First-principles data

4H-SiC, carbon-site titanium, 4H polytype, hexagonal (h) C site, charge +1, 1 unpaired electron, Ti relaxed off the site, like an interstitial beside a vacancy, no free-carrier scattering, 1e20 defects/cm³ by PBEsol (partly with r²SCAN force constants) + T-matrix and Boltzmann transport (remark: the same calculation in r2SCAN missed its lab check on dopants that give free carriers; the defect's scattering is probably a little low; leaves out scattering by the defect's spin or reorientation; from a small supercell, whose images affect the defect strongly) => mean phonon-defect scattering rate (2 THz) 0.77 ns⁻¹, mean phonon-defect scattering rate (3 THz) 5.5 ns⁻¹, mean phonon-defect scattering rate (4 THz) 46 ns⁻¹, mean phonon-defect scattering rate (6 THz) 140 ns⁻¹, mean phonon-defect scattering rate (8 THz) 210 ns⁻¹, mean phonon-defect scattering rate (12 THz) 200 ns⁻¹